Crystal, Theory, Remark, Result
HfS2 on MoS2, r2SCAN+rVV10 with HSE06 band edges, -, conduction band lineup (HfS2 measured from MoS2) -0.696 eV
ZrSeS on Bi2Te2S, r2SCAN+rVV10 with HSE06 band edges, -, conduction band lineup (ZrSeS measured from Bi2Te2S) 0.126 eV
Bi2Te2Se on PtSeTe, r2SCAN+rVV10 with HSE06 band edges, "unreliable, as it has next to no gap", conduction band lineup (Bi2Te2Se measured from PtSeTe) -1.17 eV
BiOCl on In2Se3-down, r2SCAN+rVV10 with HSE06 band edges, -, conduction band lineup (BiOCl measured from In2Se3-down) -0.686 eV
PtSTe on PtSeTe, r2SCAN+rVV10 with HSE06 band edges, -, conduction band lineup (PtSTe measured from PtSeTe) -0.0504 eV
1L-CdCl2/1L-In2Se3-oct, r2SCAN+rVV10 with HSE06 band edges, -, conduction band lineup (CdCl2 measured from In2Se3-oct) 1.84 eV